First-principles data

According to LDA on r2SCAN+rVV10 geometries, a vacuum-separated Hf0.5Zr0.5O2 (010) slab containing 6 cation planes and constructed from the non-centrosymmetric orthorhombic structure (space group Pca2_1) (polar axis c, Hf and Zr in alternate planes, 2×1 cell, bare, doped with 1 Ge for Hf per 53 Å² cell, dopants in the second cation layer) (remark: not checked against measurements) has a solution energy (taking up rutile GeO2 and giving off monoclinic HfO2) of -0.108 eV per Ge and a change on doping in the vacuum-level step (face near the dopants minus far face) of 0.14 eV.